DFT results

When an Al atom (in AlCl; bonded to Cl, and to 3 O of the surface) of the adsorbed product of the step O-H* + O-AlMeCl* → (O)2AlCl* + CH4 (earlier: AlMe2Cl monomer binds at O-H and loses Me as CH4) on hydroxylated alpha-phase Al2O3 (0001) with 15.3 × 10¹⁴ bridging OH groups per cm² (coverage 0.73 per nm²) is calculated with r2SCAN ΔSCF on r2SCAN+rVV10 geometries (remark: not checked against measurements; the product may have lower forms), the Al 2p3/2 core-electron binding energy shift (ΔCEBE) relative to Al attached to 2 C and Cl in an isolated (CH3)2AlCl molecule is -2.41 eV, the initial-state part of the Al 2p3/2 shift (relative to Al bonded to 2 C and Cl in gaseous AlMe2Cl) is -1.54 eV and the final-state (screening) part of the Al 2p3/2 shift (relative to Al bonded to 2 C and Cl in gaseous AlMe2Cl) is -0.87 eV.

When a surface Al atom (bonded to 3 N, and to Cl of the adsorbate; 1.9 Å below the adsorbate-free surface's top heavy atom) beside reacted Si2Cl6 (split into Cl5H2NSi2 (with NH2 from the slab, with no bond to the surface) and Cl (on Al)) on AlN(0001) with its top Al layer fully capped by NH2 and NH3 in a 3:1 ratio (coverage 1.00 per nm²) is calculated with PBEsol ΔSCF on r2SCAN+rVV10 geometries (remark: its lab check passed, but had no case like this; the slab has an unscreened polarization field; the slab's own field lowers the top's lines by roughly 0.55 eV against the substrate's; other products may be lower), the Al 2p3/2 binding energy shift relative to the substrate peak is 0.11 eV.